ωB97X-D3(BJ) gives the product complex of the gas-phase protolysis NbCp(CO)4 + CH3OH → Nb(CH3O)(CO)4 + CpH (singlet) a Nb-C distance (bond that the reaction breaks) of 2.30 Å, a Nb-C Mayer bond order (bond that the reaction breaks) of 2.15, a H-O distance (bond that the reaction breaks) of 4.31 Å, a H-O Mayer bond order (bond that the reaction breaks) of 0.00, a Nb-O distance (bond that the reaction forms) of 2.04 Å and a Nb-O Mayer bond order (bond that the reaction forms) of 0.80.
ωB97X-D3(BJ) gives gaseous NbPhCl4⁻ (doublet, anion of: tetrachloro(phenyl)niobium) a Nb-C distance (center to ligand) of 2.139 Å, a shortest Nb-Cl distance (center to ligand) of 2.329 Å, a longest Nb-Cl distance (center to ligand) of 2.409 Å, a smallest C-Nb-Cl angle of 90 degrees, a largest C-Nb-Cl angle of 113 degrees and a smallest Cl-Nb-Cl angle of 90 degrees.